Simulation summary

Within LAK on r²SCAN geometries, an O atom (bonded to 2 In and 1 Zn; 3.77 Å from the defect) at interstitial H (charge +1; as a hydroxyl; nearest metals Zn at 2.2 Å, In at 2.5 Å, In at 2.6 Å, Ga at 2.6 Å and In at 2.7 Å) in glassy InGaZnO$_4$ (remark: such values missed their lab check; a learned potential made the glass) is found to have a C_Q(¹⁷O) of 3.07 MHz.